DFT results

At the DFT-r2SCAN level, an O vacancy with added N near the interface of amorphous SiO2 on amorphous InGaZnO4 (6.4 Å into the amorphous InGaZnO4 from interface 1) (remark: one site in one model; not checked against measurements) shows an energy required to remove the N atom to a free neutral atom at fixed defect charge 0 of 4.07 eV.